Computed values

r2SCAN on r2SCAN+rVV10 geometries run on ZrO2(-111) (monoclinic, hydroxylated, bridging OH at 4.5 nm⁻²), surface Zr atom (bonded to 6 O, and to Cl of the adsorbate; 1.6 Å below the adsorbate-free surface's top heavy atom) beside the adsorbed product of the step O-H* + TaCl5 → O-TaCl4* + HCl, coverage 0.75 per nm² (remark: the product may have lower forms) finished: ground-state Bader charge of Zr = 2.62 e, Bader charge of Zr with the core hole (hole charge included) = 2.67 e